First-principles data

Q: What does r²SCAN+D3(BJ)-ATM give for MgLa2Al7 (P-4m2)?
A: The enthalpy of formation is -0.36 eV/atom.

Task: estimate the PBEsol result for L12 PtCu3 ((001) in-plane biaxial strain of +1.2%).
Answer: lowest zone-center optical phonon frequency (negative if imaginary) 138.0 1/cm

Task: estimate the MACE-MPA-0 (machine-learned potential) result for Ca2NiCu (Amm2).
Answer: bulk modulus 38 GPa

Task: estimate the SevenNet-0 (machine-learned potential) result for SrMgAu2Sn2 (P-3m1).
Answer: lowest zone-center optical phonon frequency (negative if imaginary) 32.88 1/cm

Task: estimate the r2SCAN result for B5Bi2As2Sb (R3m).
Answer: directionally averaged hole effective mass (harmonic mean) 0.172 m_0

Q: What does PBEsol give for RbSrCaO6I (R3)?
A: The CBM effective mass is 0.60 m_0.

Q: What does HSE12s give for MgBeZnTe3 (Imm2)?
A: The atomic volume is 28.1 Å³ per atom.

Q: What does BLYP give for Sr2CoZnO2Se2 (P3m1) (-0.5% [11-20] uniaxial strain) (remark: not the ground state)?
A: The largest local magnetic moment (spin contribution) is 2.431 μ_B.